DFT results

* ZrTiCu2Sn4 (space group P4mm): r2SCAN ε2^inter(0.5 eV) 46, ε2^inter(0.75 eV) 34, ε2^inter(1 eV) 22, ε2^inter(1.25 eV) 26, ε2^inter(1.5 eV) 30, ε2^inter(2 eV) 27
* monoclinic MoPbCl6 (space group C2/c): r2SCAN+U+rVV10 zz component of the Pb electric-field-gradient tensor in its principal axis system 11.3 ×10²¹ V/m², ηQ(Pb) 0.33, zz component of the Mo electric-field-gradient tensor in its principal axis system -11.9 ×10²¹ V/m², ηQ(Mo) 0.26, magnitude of CQ(Mo) 6.31 MHz, highest NQR transition frequency for Mo 1.87 MHz